Compound, Symmetry, System, Functional, Remark, Result
TaMoSSe3, P3m1, -, PBE, doubtful: it includes the strain energy of another functional's geometry, formation energy -0.76 eV per atom
ordered FeS₀.₂₅Te₀.₇₅, "Amm2, no. 38", -, PW91, -, magnetic moment 0.87 μB per atom
B20 NiSi, "P2₁3, no. 198", +2% (001) biaxial strain, PBEsol, -, density of states within about 0.2 eV of the Fermi level 0.340 states/eV per atom
CoNi2Cu, P4mm, "-3% biaxial strain in the (001) plane, other dimensions held", PBE, -, magnetic moment 0.63 μB per atom
W₂MoN₃ (tungsten molybdenum nitride), "P6̄m2, no. 187", -, PBE, doubtful: it includes the strain energy of another functional's geometry, formation energy -0.17 eV per atom
ordered WSi₁.₅Ge₀.₅, "Amm2, no. 38", -, PBEsol, -, lattice constant a 4.571 Å; lattice constant b 4.574 Å; lattice constant c 7.917 Å; density 10.53 g/cm³; mean distance to the nearest neighbour 2.610 Å
Au₂Ge (gold germanide), "Fd3̄m, no. 227", -, PBEsol, -, lattice constant a 7.706 Å; density 13.54 g/cm³; mean distance to the nearest neighbour 2.881 Å
CuC₆ (copper carbide), "P6/mmm, no. 191", -, PBEsol, -, density of states within about 0.2 eV of the Fermi level 0.260 states/eV per atom
ordered Ta₀.₂₅Nb₀.₇₅Se₂, "P2/m, no. 10", +0.5% (100) biaxial strain, r²SCAN, -, lattice constant a 5.857 Å; lattice constant b 3.508 Å; lattice constant c 13.19 Å; density 6.685 g/cm³; mean distance to the nearest neighbour 2.562 Å; shortest distance from Nb to its first shell of neighbours 2.561 Å
CuZn2O3, Cm, -, SevenNet-0 (machine-learned potential), -, formation energy -1.10 eV per atom
AlB₂N₃, "Amm2, no. 38", -, LDA, -, theoretical smallest direct gap 2.582 eV
Hf-Ni compound HfNi₂, "Fd3̄m, no. 227", lattice fixed to that of HfW₂, MACE-MPA-0 (machine-learned potential), without LO-TO splitting, highest zone-center phonon 137 cm⁻¹